First-principles data

With transition-state theory on optB88-vdW//r²SCAN+rVV10 (no better than guessing on published processes), we obtain for the initial uptake of bis(cyclopentadienyl)dihydridomolybdenum with no inhibitor on bare Cu(111) versus amorphous SiO2 with 4.1 OH per nm² (precursor at 10 Pa) (remark: r2SCAN+rVV10 missed its lab check on sticking probabilities; first steps on ideal surfaces, not a film's selectivity; one patch of a glass that a learned potential made; the limits are for a further step that takes 1 s or no time; the slab has a lower form; this approach missed its lab check on selectivity; uptake on Cu(111) may be too high; uptake on SiO2 may be too high) a lower limit of log10 of the uptake-rate ratio Cu(111)/SiO2 at 150 °C of 0.0, a lower limit of log10 of the uptake-rate ratio Cu(111)/SiO2 at 250 °C of 1.1, an upper limit of log10(R_Cu(111)/R_SiO2) for uptake at 150 °C of 2.9 and an upper limit of log10(R_Cu(111)/R_SiO2) for uptake at 250 °C of 3.2.